Compound & Space group & System & Functional & Remark & Vacuum work function [eV] & experiment \\
\hline
AlSn₄(001) slab & Ccce, #68 & 6.6 Å film & HSE06 & - & 4.15 & - \\
Sc₅Co(100) slab & C2/m, #12 & 10.1 Å film & HSE06 & - & 3.17 & - \\
RuNi₂Cu₂Al₅ & - & (110)-oriented slab, about 8 Å thick (on the ordered crystal's own axes), with Ti for the outermost Al & r2SCAN & - & 4.26 & - \\
RuNi(112̄0) slab & P3m1, #156 & 6.6 Å film & r2SCAN & - & 4.52 & - \\
MgSc₄Al₅(110) slab & P4/mmm, #123 & 8.9 Å film & MVS & - & 3.75 & - \\
SrFe₂NAs(100) slab & Cmcm, #63 & 3.9 Å film & r2SCAN & - & 3.17 & - \\
FePt₂Ni₆(100) slab & C2/m, #12 & 7.7 Å film & optPBE-vdW & - & 4.93 & - \\
ZrIr₂Si(001) slab & Cmcm, #63 & 13.8 Å film & r2SCAN+SOC & - & 4.50 & - \\
body-centered cubic sodium(111) slab & - & 19.3 Å film & PBEsol & - & 2.66 & Na (bcc, Im-3m): work function = 2.75 eV \\
Au₅Sn(101̄0) slab & R32, #155 & 5.9 Å film & r2SCAN & - & 4.79 & - \\
BaPdInGa & R3m & (11-20) surface, 8.9 Å film & rMS-RPBEl & - & 2.96 & - \\
Pd2AgSn2 & P-3m1 & (10-10) surface, 11.8 Å film & LDA & - & 4.87 & - \\
TaNb₂W₃(110) slab & P4/mmm, #123 & 4.5 Å film & LDA & - & 4.43 & - \\
PrCu₉Cd₂(100) slab & P4/mbm, #127 & 8.3 Å film & vdW-DF2 & - & 4.75 & - \\
NbMnCoGa & - & (110)-oriented slab, about 10 Å thick & r2SCAN & doubtful & 4.49 & - \\
Ba₂Ga₃Si(112̄0) slab & P6̄m2, #187 & 4.3 Å film & BLYP & - & 2.04 & - \\
Fe₈Zn(110) slab & I4/mmm, #139 & 11.9 Å film & PBEsol & - & 4.92 & - \\
MgLaPd2Al & P4/nmm & (100) surface, 8.5 Å film & HISS & - & 3.62 & - \\
Co3PtNi2 & I41/amd & (001) surface, 5.3 Å film & SOGGA & - & 4.74 & - \\
Mg₂Tl(101̄0) slab & P6̄2m, #189 & 21.1 Å film & HSEsol & - & 3.89 & - \\
IrRhZnAl(110) slab & F4̄3m, #216 & 4.2 Å film & OFR2 & - & 4.83 & - \\
DyIr₂Si₂(100) slab & I4/mmm, #139 & 8.1 Å film & PBEsol & - & 4.36 & - \\
Sr₄Mg₃Zn₂(110) slab & C2/m, #12 & 8.5 Å film & r2SCAN & - & 2.58 & - \\
ScHfIr₂ & - & (100)-oriented slab, about 9 Å thick ({110} on the underlying cubic axes), with Pt for the outermost Ir & LDA & - & 4.19 & - \\
BaCaZnIn(110) slab & F4̄3m, #216 & 13.9 Å film & BEEF-vdW & - & 3.12 & - \\
Pb₃Sn₂Se₅(112̄0) slab & R3̄m, #166 & 6.4 Å film & PBEsol & - & 4.16 & - \\
Fe₃PtNi₂(100) slab & Pmma, #51 & 7.3 Å film & PBEsol & - & 4.87 & - \\
Ta₅W₃(110) slab & P4/mmm, #123 & 4.6 Å film & r2SCAN & - & 4.66 & - \\
MgAgBi & - & (110)-oriented slab, about 12 Å thick & HSE06 & - & 4.09 & - \\
BaPtZnIn(112̄0) slab & R3m, #160 & 4.5 Å film & vdW-DF3-opt2 & - & 3.03 & - \\
CoNiZn₂(110) slab & Fm3̄m, #225 & 8.0 Å film & BEEF-vdW & - & 4.67 & - \\
SrCaAuZn & Amm2 & (010) surface, 8.6 Å film & PBEsol & - & 3.05 & - \\